Computed values

| Crystal | Case | Method | Remark | Fragmentation energy into adsorbed clusters of 3 and 2 atoms [eV] |
|---|---|---|---|---|
| cluster of 5 Co atoms on the bare RuO$_2$(110) surface | lowest-lying isomer found, unreacted with the support | RPBE | the same calculation in r2SCAN+rVV10 missed its lab check; rests on an intact structure that is metastable against reacting with the surface; the slab's magnetism may be an artefact | 1.51 |